DFT results

| crystal | space group | functional | formation energy [eV/atom] |
|---|---|---|---|
| Al4W2Nb3Ti3 | I4/mmm | TPSS | -0.22 |
| RhV2C | P6_3/mmc | LDA | -0.53 |
| Y2Si | Cmcm | r2SCAN+SOC | -0.64 |
| ordered PbSe0.2Te0.8 | R3m | GGA-PBEsol | -0.18 |
| VZr2C | P-6m2 | HSE | -0.33 |
| NbAlSr2O6 | P4/mmm | SCAN+rVV10 | -3.37 |
| Al4CuIr2Ag | P4mm | PET-OMat-S (machine-learned potential) | -0.52 |
| ordered Hf0.5Zr0.5TaSi | I4mm | GGA-PBEsol | -0.73 |